{"compound": "aqueous species Cr(C2H4NO2)(H2O)4²⁺", "system": "octahedral, quartet, ligand bound by 1 amine N and 1 carboxyl O; ligand, in any protonation state: glycinate", "method": "B3LYP-D4/C-PCM with 12 explicit outer waters", "mean bond length from Cr to the ligand's carboxyl O [Å]": 1.964, "mean bond length from Cr to the ligand's amine N [Å]": 2.072, "mean bond length from Cr to water [Å]": 2.001, "number of hydrogen bonds donated to the outer waters": 8, "number of hydrogen bonds accepted from the outer waters": 1}
{"compound": "aqueous species Cr(C2H3O2)(H2O)5²⁺", "system": "octahedral, quartet, ligand bound by 1 carboxyl O; ligand, in any protonation state: acetate", "method": "B3LYP-D4/C-PCM with 12 explicit outer waters", "mean bond length from Cr to the ligand's carboxyl O [Å]": 1.981, "mean bond length from Cr to water [Å]": 1.998, "number of hydrogen bonds donated to the outer waters": 9, "number of hydrogen bonds accepted from the outer waters": 2}